Calculated properties

When a (111) film of Ti3Te (about 7 Å thick) is calculated with WC, the theoretical band gap is 0.00 eV.

When an Y2SnC(11-20) slab (#166) (slab thickness = 5.4 Å) is calculated with SOGGA, the work function is 2.76 eV.